Simulation summary

* homogeneous gas reaction in which RhH(PF$_3$)$_3$ oxidatively adds NH$_3$ to afford RhH$_2$(NH$_2$)(PF$_3$)$_3$: ωB97M-V//ωB97X-D3(BJ) Eckart κ(T) at T = 100 °C for the highest TS of the reaction on the singlet surface 1, Eckart κ(T) at T = 200 °C for the highest TS of the reaction on the singlet surface 1, Eckart κ(T) at T = 300 °C for the highest TS of the reaction on the singlet surface 1, Eckart κ(T) at T = 400 °C for the highest TS of the reaction on the singlet surface 1
* gas-phase ligand exchange Ir(CH2CHCHCH2)Cp + AlCl3 → Ir(CH2CHCHCH2)Cl + AlCpCl2: ωB97M-V//ωB97X-D3(BJ) Eckart tunneling correction factor for the highest transition state at 100 °C 1, Eckart tunneling correction factor for the highest transition state at 200 °C 1, Eckart tunneling correction factor for the highest transition state at 300 °C 1, Eckart tunneling correction factor for the highest transition state at 400 °C 1
* gas-phase ligand-exchange reaction GeH$_3$Cl + SiH$_4$ → GeH$_4$ + SiH$_3$Cl: ωB97M-V//ωB97X-D3(BJ) Eckart tunneling correction factor for the highest transition state at 100 °C 1.1, Eckart tunneling correction factor for the highest transition state at 200 °C 1, Eckart tunneling correction factor for the highest transition state at 300 °C 1, Eckart tunneling correction factor for the highest transition state at 400 °C 1
* gas-phase ligand-exchange reaction InCl$_3$ + BBr$_3$ → InBrCl$_2$ + BBr$_2$Cl: ωB97M-V//ωB97X-D3(BJ) Eckart tunneling correction factor for the highest transition state at 100 °C 1, Eckart tunneling correction factor for the highest transition state at 200 °C 1, Eckart tunneling correction factor for the highest transition state at 300 °C 1, Eckart tunneling correction factor for the highest transition state at 400 °C 1
* B(CH$_3$)$_3$ + CH$_3$OH → B(CH$_3$)$_2$(OCH$_3$) + CH$_4$ (gas-phase protonolysis): ωB97M-V//ωB97X-D3(BJ) Eckart tunneling correction factor for the highest transition state at 100 °C 4.4, Eckart tunneling correction factor for the highest transition state at 200 °C 2.3, Eckart tunneling correction factor for the highest transition state at 300 °C 1.7, Eckart tunneling correction factor for the highest transition state at 400 °C 1.5
* gas-phase ligand exchange PtH2(MeCp)(CH3) + AlH3 → PtH3(MeCp) + AlH2(CH3): ωB97M-V//ωB97X-D3(BJ) Eckart tunneling correction factor for the highest transition state at 100 °C 1.1, Eckart tunneling correction factor for the highest transition state at 200 °C 1.1, Eckart tunneling correction factor for the highest transition state at 300 °C 1, Eckart tunneling correction factor for the highest transition state at 400 °C 1
* Ru(OH)F$_4$ + H$_2$O → Ru(OH)$_2$F$_3$ + HF (gas-phase protonolysis): ωB97M-V//ωB97X-D3(BJ) Eckart tunneling factor at the highest transition state at 100 °C, quartet path 1, Eckart tunneling factor at the highest transition state at 200 °C, quartet path 1, Eckart tunneling factor at the highest transition state at 300 °C, quartet path 1, Eckart tunneling factor at the highest transition state at 400 °C, quartet path 1
* gas-phase ligand-exchange reaction SiH(CH$_2$CH$_3$)$_2$(CH$_3$) + Zn(C$_2$H$_5$)$_2$ → SiH(CH$_2$CH$_3$)$_3$ + Zn(C$_2$H$_5$)(CH$_3$): ωB97M-V//ωB97X-D3(BJ) Eckart tunneling correction factor for the highest transition state at 100 °C 1, Eckart tunneling correction factor for the highest transition state at 200 °C 1, Eckart tunneling correction factor for the highest transition state at 300 °C 1, Eckart tunneling correction factor for the highest transition state at 400 °C 1
* reaction Rh(hfac)(CO)$_2$ + HCOOH → Rh(HCOO)(CO)$_2$ + Hhfac in the gas phase, Hhfac: hexafluoroacetylacetone (enol), hfac: hexafluoroacetylacetonate: ωB97M-V//ωB97X-D3(BJ) Eckart tunneling correction factor for the highest transition state at 100 °C 1, Eckart tunneling correction factor for the highest transition state at 200 °C 1, Eckart tunneling correction factor for the highest transition state at 300 °C 1, Eckart tunneling correction factor for the highest transition state at 400 °C 1
* gas-phase ligand-exchange reaction GeH$_4$ + SiCl$_4$ → GeH$_3$Cl + SiHCl$_3$: ωB97M-V//ωB97X-D3(BJ) Eckart tunneling correction factor for the highest transition state at 100 °C 1, Eckart tunneling correction factor for the highest transition state at 200 °C 1, Eckart tunneling correction factor for the highest transition state at 300 °C 1, Eckart tunneling correction factor for the highest transition state at 400 °C 1
* the gas-phase reaction Hf(CH3O)3Cp + SiH(OSiH3)3 → HfH(CH3O)3 + Si(OSiH3)3(cyclo[CHCHCHCHCH]), second reactant: a molecular model of a hydride; surface modeled: silica: ωB97M-V//ωB97X-D3(BJ) (remark: another of the model's groups binds in the highest saddle, which may lie too low) Eckart tunneling correction factor for the highest transition state at 100 °C 1, Eckart tunneling correction factor for the highest transition state at 200 °C 1, Eckart tunneling correction factor for the highest transition state at 300 °C 1, Eckart tunneling correction factor for the highest transition state at 400 °C 1
* gas-phase protolysis MgCp2 + N2H4 → Mg(NH2NH)Cp + CpH: ωB97M-V//ωB97X-D3(BJ) Eckart tunneling correction factor for the highest transition state at 100 °C 1, Eckart tunneling correction factor for the highest transition state at 200 °C 1, Eckart tunneling correction factor for the highest transition state at 300 °C 1, Eckart tunneling correction factor for the highest transition state at 400 °C 1
* the gas-phase ligand exchange Rh(C2H4)2(acac) + Si2H6 → RhH(C2H4)2 + CH3C(O)CHC(CH3)OSiH2SiH3, acac: acetylacetonate: ωB97M-V//ωB97X-D3(BJ) Eckart tunneling correction factor for the highest transition state at 100 °C 1, Eckart tunneling correction factor for the highest transition state at 200 °C 1, Eckart tunneling correction factor for the highest transition state at 300 °C 1, Eckart tunneling correction factor for the highest transition state at 400 °C 1
* gas-phase formation of Zn(SiCl$_3$)Cl and SiCl$_4$ from ZnCl$_2$ and Si$_2$Cl$_6$ by silylation: ωB97M-V//ωB97X-D3(BJ) Eckart tunneling correction factor for the highest transition state at 100 °C 1, Eckart tunneling correction factor for the highest transition state at 200 °C 1, Eckart tunneling correction factor for the highest transition state at 300 °C 1, Eckart tunneling correction factor for the highest transition state at 400 °C 1
* gas-phase protolysis Ni(CH2CHCH2)Cp + (CH3)3CNH2 → Ni((CH3)3CNH)Cp + CH3CHCH2: ωB97M-V//ωB97X-D3(BJ) Eckart tunnelling correction κ (triplet path, highest transition state, 100 °C) 4.7, Eckart tunnelling correction κ (triplet path, highest transition state, 200 °C) 2.5, Eckart tunnelling correction κ (triplet path, highest transition state, 300 °C) 1.8, Eckart tunnelling correction κ (triplet path, highest transition state, 400 °C) 1.5
* Ta(CH$_2$)(CH$_3$)$_2$Cl$_2$ + HCl abstraction channel of the gas-phase Cl + Ta(CH$_3$)$_3$Cl$_2$ reaction: ωB97M-V//ωB97X-D3(BJ) Eckart tunneling correction factor for the highest transition state at 100 °C 1, Eckart tunneling correction factor for the highest transition state at 200 °C 1, Eckart tunneling correction factor for the highest transition state at 300 °C 1, Eckart tunneling correction factor for the highest transition state at 400 °C 1
* gas-phase ligand-exchange reaction SiCl(CH$_3$)$_3$ + GeH$_4$ → SiHCl(CH$_3$)$_2$ + GeH$_3$CH$_3$: ωB97M-V//ωB97X-D3(BJ) Eckart tunneling correction factor for the highest transition state at 100 °C 1.1, Eckart tunneling correction factor for the highest transition state at 200 °C 1.1, Eckart tunneling correction factor for the highest transition state at 300 °C 1, Eckart tunneling correction factor for the highest transition state at 400 °C 1
* gas-phase oxidative addition Rh(EtCp) + H2O → RhH(EtCp)(OH): ωB97M-V//ωB97X-D3(BJ) Eckart κ(T) at T = 100 °C for the highest TS of the reaction on the singlet surface 2.7, Eckart κ(T) at T = 200 °C for the highest TS of the reaction on the singlet surface 1.8, Eckart κ(T) at T = 300 °C for the highest TS of the reaction on the singlet surface 1.5, Eckart κ(T) at T = 400 °C for the highest TS of the reaction on the singlet surface 1.3
* gas-phase protolysis MoH2(EtCp)2 + HI → MoH2(EtCp)I + EtCpH, EtCpH: 1-ethylcyclopentadiene: ωB97M-V//ωB97X-D3(BJ) Eckart tunneling correction factor for the highest transition state at 100 °C 1, Eckart tunneling correction factor for the highest transition state at 200 °C 1, Eckart tunneling correction factor for the highest transition state at 300 °C 1, Eckart tunneling correction factor for the highest transition state at 400 °C 1
* the gas-phase ligand exchange MoH2(EtCp)2 + AlH3 → MoH3(EtCp) + AlH2(EtCp): ωB97M-V//ωB97X-D3(BJ) Eckart tunnelling correction κ (triplet path, highest transition state, 100 °C) 1, Eckart tunnelling correction κ (triplet path, highest transition state, 200 °C) 1, Eckart tunnelling correction κ (triplet path, highest transition state, 300 °C) 1, Eckart tunnelling correction κ (triplet path, highest transition state, 400 °C) 1
* gas-phase reaction Al(CH3CH(CH3)O)(CH3)2 + Si(NH2)(OSiH3)3 → Al(CH3CH(CH3)O)(CH3)(NH2) + Si(CH3)(OSiH3)3, second reactant: a molecular model of an amino group on oxide; surface modeled: silicon oxynitride: ωB97M-V//ωB97X-D3(BJ) Eckart tunneling correction factor for the highest transition state at 100 °C 1, Eckart tunneling correction factor for the highest transition state at 200 °C 1, Eckart tunneling correction factor for the highest transition state at 300 °C 1, Eckart tunneling correction factor for the highest transition state at 400 °C 1
* the gas-phase addition WO2Cl2 + HBr → WO(OH)BrCl2: ωB97M-V//ωB97X-D3(BJ) Eckart tunneling correction factor for the highest transition state at 100 °C 2.6, Eckart tunneling correction factor for the highest transition state at 200 °C 1.8, Eckart tunneling correction factor for the highest transition state at 300 °C 1.5, Eckart tunneling correction factor for the highest transition state at 400 °C 1.3
* Al(C$_2$H$_5$)$_3$ + CH$_3$SH → Al(C$_2$H$_5$)$_2$(CH$_3$S) + C$_2$H$_6$ (gas-phase protonolysis): ωB97M-V//ωB97X-D3(BJ) Eckart tunneling correction factor for the highest transition state at 100 °C 1.9, Eckart tunneling correction factor for the highest transition state at 200 °C 1.5, Eckart tunneling correction factor for the highest transition state at 300 °C 1.3, Eckart tunneling correction factor for the highest transition state at 400 °C 1.2
* the gas-phase abstraction Sc(Me-amd)3 + CH3 → Sc(CH3NC(CH3)NCH2)(Me-amd)2 + CH4, Me-amd: N,N'-dimethylacetamidinate: ωB97M-V//ωB97X-D3(BJ) Eckart tunneling correction factor for the highest transition state at 100 °C 4.1, Eckart tunneling correction factor for the highest transition state at 200 °C 2.4, Eckart tunneling correction factor for the highest transition state at 300 °C 1.8, Eckart tunneling correction factor for the highest transition state at 400 °C 1.5
* gas-phase abstraction Ir(EtCp)(CO)2 + O → Ir(cyclo[C(CH2CH2)CHCHCHCH])(CO)2 + OH: ωB97M-V//ωB97X-D3(BJ) Eckart tunneling correction factor for the highest transition state at 100 °C 1, Eckart tunneling correction factor for the highest transition state at 200 °C 1, Eckart tunneling correction factor for the highest transition state at 300 °C 1, Eckart tunneling correction factor for the highest transition state at 400 °C 1
* addition WOF$_4$(g) + H$_2$S(g) → W(OH)(SH)F$_4$(g): ωB97M-V//ωB97X-D3(BJ) Eckart tunneling correction factor for the highest transition state at 100 °C 4.1, Eckart tunneling correction factor for the highest transition state at 200 °C 2.3, Eckart tunneling correction factor for the highest transition state at 300 °C 1.7, Eckart tunneling correction factor for the highest transition state at 400 °C 1.5
* gas-phase ligand-exchange reaction TaI$_5$ + GeH$_4$ → TaHI$_4$ + GeH$_3$I: ωB97M-V//ωB97X-D3(BJ) Eckart tunneling correction factor for the highest transition state at 100 °C 1, Eckart tunneling correction factor for the highest transition state at 200 °C 1, Eckart tunneling correction factor for the highest transition state at 300 °C 1, Eckart tunneling correction factor for the highest transition state at 400 °C 1
* gas-phase protolysis MoH2(EtCp)2 + HCOOH → MoH(EtCp)2(HCOO) + H2: ωB97M-V//ωB97X-D3(BJ) Eckart tunneling correction factor for the highest transition state at 100 °C 1.2, Eckart tunneling correction factor for the highest transition state at 200 °C 1.1, Eckart tunneling correction factor for the highest transition state at 300 °C 1.1, Eckart tunneling correction factor for the highest transition state at 400 °C 1.1
* gas-phase insertion Pt(MeCp)(CH3)3 + GeH2 → Pt(GeH2CH3)(MeCp)(CH3)2: ωB97M-V//ωB97X-D3(BJ) Eckart tunneling correction factor for the highest transition state at 100 °C 1, Eckart tunneling correction factor for the highest transition state at 200 °C 1, Eckart tunneling correction factor for the highest transition state at 300 °C 1, Eckart tunneling correction factor for the highest transition state at 400 °C 1
* gas-phase ligand-exchange reaction GeCl$_4$ + SiF$_4$ → GeCl$_3$F + SiClF$_3$: ωB97M-V//ωB97X-D3(BJ) Eckart tunneling correction factor for the highest transition state at 100 °C 1, Eckart tunneling correction factor for the highest transition state at 200 °C 1, Eckart tunneling correction factor for the highest transition state at 300 °C 1, Eckart tunneling correction factor for the highest transition state at 400 °C 1
* InCl$_3$ + CH$_3$SH → In(CH$_3$S)Cl$_2$ + HCl (gas-phase protonolysis): ωB97M-V//ωB97X-D3(BJ) Eckart tunneling correction factor for the highest transition state at 100 °C 1, Eckart tunneling correction factor for the highest transition state at 200 °C 1, Eckart tunneling correction factor for the highest transition state at 300 °C 1, Eckart tunneling correction factor for the highest transition state at 400 °C 1
* gas-phase ligand exchange Rh(acac)(cod) + AlI3 → Rh(cod)I + Al(acac)I2, acac: acetylacetonate, cod: 1,5-cyclooctadiene: ωB97M-V//ωB97X-D3(BJ) Eckart tunneling correction factor for the highest transition state at 100 °C 1, Eckart tunneling correction factor for the highest transition state at 200 °C 1, Eckart tunneling correction factor for the highest transition state at 300 °C 1, Eckart tunneling correction factor for the highest transition state at 400 °C 1